Calculated properties

| Formula | Symmetry | Functional | Calculated minimum direct energy gap [eV] |
|---|---|---|---|
| Cs3Sc2NpTe6 | C2/m, monoclinic | HSE06 | 1.57 |